With HSE06, we obtain for N_O (6-fold site) in monoclinic Ca4O3F2 [C2/m, monoclinic] (substitution level 1/9) a computed largest eigenvalue gap in the neighborhood of the Fermi level of 2.393 eV, a computed ε(lowest unoccupied) − ε(highest occupied) of 2.393 eV and a net spin magnetization integrated over the cell of 1 Bohr magnetons.
Calculations on tetragonal CrPd4Au4 [I4/mmm, tetragonal] with r2SCAN (remark: not the ground state) yield a lattice parameter a of 8.542 angstrom, a c of 3.949 angstrom, a theoretical density of 14.59 g/cm³, an average nearest-neighbor distance ⟨dNN⟩ of 2.793 angstrom and a shortest interatomic distance d_min of 2.792 angstrom.
With PBEsol+D3, we obtain for hexagonal CdIn7Se8 [P-6m2, hexagonal] (short dopant–dopant distance) (remark: doubtful: it includes the strain energy of another functional's geometry) a pair interaction energy (negative = attractive) of -0.009 eV.
Calculations on hexagonal LaIrZn(11-20) surface [P-6m2, hexagonal] (6.5 Å thick) with LDA yield a D(E) averaged from about 0.2 eV below to about 0.2 eV above EF of 0.463 states/eV per atom.
Calculations on orthorhombic ZrPtSi2(001) surface [Cmcm, orthorhombic] (9.8 Å thick) with r2SCAN yield a D(E) averaged from about 0.2 eV below to about 0.2 eV above EF of 0.412 states/eV per atom.
With r2SCAN, we obtain for monoclinic ScCr2Te4(001) surface [C2/m, monoclinic] (18.4 Å thick) a D(E) averaged from about 0.2 eV below to about 0.2 eV above EF of 0.409 states/eV per atom, a DOS spin polarization near EF of 84.36 % and a largest single-site spin moment (m_max) of 3.456 Bohr magnetons.
Calculations on Ge_Sn in tetragonal SrMg2SnSi [I4mm, tetragonal] (substitution level 1/5) with r2SCAN yield a lattice parameter a of 4.608 angstrom, a c of 11.69 angstrom, an average nearest-neighbor distance at the 5-coordinate dopant site of 2.732 angstrom and a ΔV_atom/V_atom of -1.854 %.
Calculations on an ultrathin sheet of hexagonal ordered GaTe0.5Se0.5 [P63mc, hexagonal] (3 monolayers) with HSE06+D3 yield an energy of cleavage of 0.20 J m⁻².
Calculations on tetragonal Ba3In2O4S2(101) surface [I4/mmm, tetragonal] (8.4 Å thick) with PBEsol yield a γ_surf of 0.74 J m⁻².
With LDA, we obtain for an ultrathin sheet of tetragonal Nb3Se2 [I4/mmm, tetragonal] (1 monolayer) a D(E) averaged from about 0.2 eV below to about 0.2 eV above EF of 0.365 states/eV per atom.
Calculations on trigonal Nb6FeAs2 [P31m, trigonal] with AM05 yield a D(E) averaged from about 0.4 eV below to about 0.4 eV above EF of 0.717 states/eV per atom.
With HSE06, we obtain for a (010) slab of ordered AlP0.6As0.4 (film thickness ~8 Å, {110}-oriented with respect to the parent cubic axes, Sb in place of the outermost As) a computed min. direct gap of 1.970 eV.
With r²SCAN+SOC, we obtain for hexagonal ScAgZn4 [P63mc, hexagonal] a D(E) averaged from about 0.4 eV below to about 0.4 eV above EF of 0.480 states/eV per atom.
Calculations on orthorhombic ordered Hf0.5Ti0.5Te2 [Imma, orthorhombic] with OFR2 yield a computed electronic band gap of 0.00 eV.
Calculations on aragonite CaCO3(001) surface (7.9 Å thick) with r²SCAN+D3(BJ) yield a computed min. direct gap of 4.781 eV.
With HISS, we obtain for a (010) slab of Nb3MoRu2 (film thickness ~13 Å, {110}-oriented with respect to the parent cubic axes, Ni in place of the outermost Ru) a work function Φ of 3.93 eV.
With r²SCAN+D3(BJ), we obtain for orthorhombic ordered Sn0.25Ge0.75(010) surface [Imm2, orthorhombic] (6.8 Å thick hydrogen-passivated film) an E_vac − E_VBM of 4.47 eV.
With r2SCAN, we obtain for F_O (4-fold site) in tetragonal Ba2UCuO6 [I4/m, tetragonal] (substitution level 1/18) a substitution energy E_sub of -0.97 eV.
With r2SCAN, we obtain for Te substituting for Se in a sheet of Mg2SeI2 (1 in 7) an E_vac − E_VBM of 6.46 eV.
Calculations on Zn substituting for Li (site 1 of 2) in Li2BeSiSe4 [I-4] (10% Zn) with mTASK yield a computed largest eigenvalue gap in the neighborhood of the Fermi level of 4.240 eV and a computed ε(lowest unoccupied) − ε(highest occupied) of 0.000 eV.
With PBEsol, we obtain for Nb_Ge in A15 Mo3Ge (12.5% Nb-doped) a D(E) averaged from about 0.4 eV below to about 0.4 eV above EF of 0.564 states/eV per atom.
Calculations on tetragonal YRh2Ga2(100) surface [P4/nmm, tetragonal] (6.3 Å thick) with HISS yield a work function Φ of 4.26 eV.
With r2SCAN, we obtain for orthorhombic Cu2CdGeSe4(010) surface [Pmn21, orthorhombic] (13.7 Å thick) a computed electronic band gap of 0.25 eV. Experimentally, bulk Cu2CdGeSe4 (orthorhombic, Pmn21) has a band gap of 1.2 eV.
With PBEsol, we obtain for the (100) surface of Ba4GaO [Pmn21] (10.6 Å film) a D(E) averaged from about 0.2 eV below to about 0.2 eV above EF of 0.699 states/eV per atom.
Calculations on monoclinic Ni4Au2Sn7 [C2/m, monoclinic] with HSE06 yield a computed electronic band gap of 0.00 eV.
Calculations on rhombohedral Fe2Co3(10-11) surface [R-3m, rhombohedral] (4.2 Å thick) with LDA (remark: not the ground state) yield a magnetic moment per atom of 2.07 μ_B/atom.
With PBEsol, we obtain for Co_Ir (next to 6 Al, 4 Ir, 2 Ru and 2 Ti) in orthorhombic Ti2Ru3Ir3Al4 [Imm2, orthorhombic] (substitution level 1/6) a D(E) averaged from about 0.4 eV below to about 0.4 eV above EF of 0.323 states/eV per atom.
With r2SCAN, we obtain for neutral Vac_Sb (site 2 of 2) in monoclinic ordered InAs0.2Sb0.8 [Cm, monoclinic] (30 atoms/cell) an average outward relaxation of the first-neighbor shell around the defect of -0.310 angstrom and a max. displacement of host atoms of 0.970 angstrom.
Calculations on Fe4CoNi15 [P4/mmm] with MS-PBEl (remark: doubtful: it includes the strain energy of another functional's geometry) yield a heat of formation of -0.10 eV per atom.
With r2SCAN, we obtain for tetragonal Ti2TaGe2 [P4/mbm, tetragonal] a mean atomic volume of 16.0 Å³ per atom.
Calculations on a neutral K interstitial in RbKMgH4 [I4mm] (63-atom cell, from the pure elements) with LDA (remark: doubtful: it includes the strain energy of another functional's geometry) yield a formation energy of 2.04 eV.
Calculations on Ti_Hf (site 3 of 5) in trigonal Hf5ZrC3N3 [P3m1, trigonal] (substitution level 1/15) with HSE12s yield a D(E) averaged from about 0.4 eV below to about 0.4 eV above EF of 0.187 states/eV per atom.